Simulation summary

| compound | functional | remark | upper-limit estimate of log10(k∞ / s⁻¹) at T = 200 °C | upper-limit estimate of log10(k∞ / s⁻¹) at T = 300 °C | upper-limit estimate of log10(k∞ / s⁻¹) at T = 400 °C |
|---|---|---|---|---|---|
| the gas-phase reaction Cr(CO)5(NMe3) → Cr(CO)5 + NMe3 | a collision-limit estimate on r²SCAN-D4//PBE0-D3(BJ) | not checked against measurements | 4.1 | 6.6 | 8.3 |